[DFT (r2SCAN)] Al3 Ga3 In1 N7 [R3m], neutral N monovacancy (site 2 of 7), 42-atom cell: average outward relaxation of the first-neighbor shell around the defect = -0.080 angstrom, largest displacement magnitude among host-lattice atoms = 0.229 angstrom
[hybrid DFT (HSE06)] Ag2 Ge1 Mg1 S4 [I4̄], (100) slab, 8.5 Å film: surface energy = 0.57 J m⁻²
[DFT-PBEsol] Mo1 Ta4 [R3̄m], (0001) slab, 14.1 Å film: DOS near E_F (about ±0.2 eV) = 1.214 states/eV per atom
[r²SCAN+rVV10] scandium orthoniobate [C2/m], (110) slab, 7.4 Å film: conduction band minimum below the vacuum level = 3.21 eV
[r²SCAN+D3(BJ)-ATM] ordered InP₀.₇₅Sb₀.₂₅ [Pmm2], neutral In antisite on the Sb site, 32-atom cell, from the pure elements: E_f = 1.52 eV
[DFT (r2SCAN)] S3 Sn1 Sr1 [R3̄], (112̄0) slab, 13.6 Å film: valence band maximum below the vacuum level = 6.10 eV
[BEEF-vdW] Pd6NiIn5 [Immm], (001) surface, 19.4 Å film: DOS near E_F (about ±0.2 eV) = 0.472 states/eV per atom
[r²SCAN+D4] ordered AgTe₀.₅S₀.₅ [Cmc2₁], neutral Ag monovacancy (next to 3 Ag, 1 S and 2 Te), 32-atom cell, from the pure elements (remark: doubtful: it includes the strain energy of another functional's geometry): E_f = 0.08 eV
[optB86b-vdW] ordered InP₀.₅As₀.₅ [Pmc2₁], (010) slab, 14.6 Å film: calculated band gap = 0.54 eV
[HISS] Cl1 Hg1 Tl1, slab model of the (100) surface, about 9 Å thick (on the ordered crystal's own axes), with Br for the outermost Cl: calculated band gap = 1.41 eV
[r²SCAN+SOC] Ba1 Cd2 [Imma], Sr atom occupying a Ba lattice site, 1 in 8 (remark: doubtful: it includes the strain energy of another functional's geometry): ΔE_sub = 0.04 eV
[DFT (r2SCAN)] In2Ga2S3Te [Pm], Pb substituting for In (6-fold site), 1 in 8: unit-cell parameter a = 4.929 angstrom, cell parameter along the b axis = 3.920 angstrom, c-axis length = 10.53 angstrom, average of the 6 shortest interatomic distances from the doping site = 3.080 angstrom, ΔV/V (per-atom volumes) = 0.991 %